DFT results

## amorphous phase of InGaZnO4 (270 K/ps quench), O atom (bonded to 2 Ga and 2 Zn at 1.84 to 2.04 Å), defect-free, quenched sample 6
DFT (r2SCAN) results
remark: such values missed their lab check; a learned potential made the glass
¹⁷O quadrupolar coupling constant C_Q: -3.18 MHz
quadrupole asymmetry parameter η: 0.47